Computed values

Ga4InAsSb4 in Imm2, (100) surface, 8.7 Å thick by r²SCAN -> surface formation energy 0.5 J m⁻²
Mo3WSe3Te5 in P1 by RS-DDH -> computed largest eigenvalue gap in the neighborhood of the Fermi level 1.012 eV, computed energy of the lowest unoccupied state relative to the highest occupied state 1.012 eV